Computed values

V_O + NH complex near the a-ZrO<sub>2</sub>/a-Al<sub>2</sub>O<sub>3</sub> interface, depth in a-Al<sub>2</sub>O<sub>3</sub> = 0.1 Å, relative to interface 1 / r²SCAN (remark: one site in one model; a metastable level in HSE06; the same calculation in HSE06 missed its lab check) / E<sub>t</sub> − E<sub>v</sub> (+2/+1), a-ZrO<sub>2</sub>: 1.43 eV / E<sub>t</sub> − E<sub>v</sub> (+1/0), a-ZrO<sub>2</sub>: 0.23 eV